Simulation summary

Q: What does the study of doping limits (r²SCAN, against HSE06's band edges) give for Cu₃PSe₂S₂ (space group No. 31)?
A: The p-type doping limit above the valence-band top is -0.99 eV and the n-type doping limit below the conduction-band bottom is 1.00 eV.